Formula  Space group  Case  Functional  Remark  Formation enthalpy [eV]
orthorhombic NbTiO$_{4}$  Cmmm  v$_{Ti}^{0}$, 24-atom simulation cell, with respect to the elemental phases  LAK  doubtful: it includes the strain energy of another functional's geometry  5.2